Simulation summary

Formula & Symmetry & System & Theory & Remark & Result \\
\hline
CdSeSnTe & P6$_{3}$mc & - & r²SCAN+rVV10+SOC & doubtful: it includes the strain energy of another functional's geometry & ΔE$_{f}$ -0.34 eV atom⁻¹ \\
antiperovskite Ca$_{3}$OSn & Pm-3m & (110)-plane biaxial strain: +0.75% & r2SCAN meta-GGA & - & frequency of the lowest Γ-point optical mode (negative values denote imaginary frequencies) 96.75 1/cm \\
ordered PbSe$_{0.5}$S$_{0.5}$ & P4/mmm & - & DFT (PBEsol) & - & crystal density 8.030 g/cc; mean NN distance 3.006 angstrom; average distance from Se to its 6 nearest neighbors 3.006 angstrom; average distance from S to its 6 nearest neighbors 3.006 angstrom \\
GaGeTe & C2/m & +0.75% axial strain in the [100] direction & rVV10 & doubtful: it relaxed to a cell whose proportions differ from the given one's by over 8% & V/N 29.3 Å3/atom \\
Al5As2Sb3 & Imm2 & - & DFT (PBEsol) & - & calculated bandgap 0.71 eV \\
Al6PAs2Sb3 & P3m1 & -0.75% biaxial strain in the (0001) plane & r2SCAN meta-GGA & without LO-TO splitting & maximum zone-center phonon frequency (no LO-TO splitting) 428 1/cm \\
ordered Sr$_{0.5}$Ca$_{0.5}$HfN$_{2}$ & P4mm & (001)-plane biaxial strain: +0.8% & DFT (PBEsol) & - & energy difference ΔE with respect to the unstrained lattice 1.313 meV atom⁻¹; mean in-plane stress σ$_{∥}$ (positive = tensile) 1.645 GPa \\
Ga$_{4}$N$_{2}$PSb & P-4m2 & - & HSE12 & - & frequency of the lowest Γ-point optical mode (negative values denote imaginary frequencies) 54.27 1/cm \\